Simulation summary

crystal	case	method	remark	E_vac − E_CBM [eV]
SnS2	atomically thin sheet, under an in-plane biaxial strain of +0.75%	LDA	-	5.44
GeSnS2Se2	sheet, on the lattice of ZrSnS2Se2	HSE06	-	5.60
ZrSeTe	atomically thin sheet	PW91	doubtful	5.28
ZrSn3S8	atomically thin sheet, under an in-plane biaxial strain of -1.2%	GGA-PBE	-	5.99
WSSe	atomically thin sheet, under an in-plane biaxial strain of -1.5%	HSE06	doubtful	3.77
AlNbAs2Br2	atomically thin sheet	GGA-PBE	doubtful	4.92
WTe2	sheet, -0.75% biaxial strain in its plane	PBE+SOC	-	3.57
Sb2SeTe2	atomically thin sheet, under an in-plane biaxial strain of +1.6%	HSE06@PBE	doubtful	4.10
TiSn2S3Se3	sheet	GGA-PBE	doubtful	5.98
Sb2Te3	sheet	GGA-PBE	-	4.38
HfSnS4	sheet, +4.5% uniaxial strain along a shortest lattice vector, other dimensions held	GGA-PBEsol	-	6.26
In2TeSe	atomically thin sheet, under an in-plane biaxial strain of +2.25%	r²SCAN	doubtful	4.31
BP	atomically thin sheet	GGA-PBE	-	4.22
SnSeTe	atomically thin sheet, under an in-plane biaxial strain of +1.2%	r²SCAN	doubtful	5.23
WSe2	atomically thin sheet	HSE06	-	3.29
TiSSe	atomically thin sheet, lattice parameters set to MoSSe values	GGA-PBE	doubtful	5.67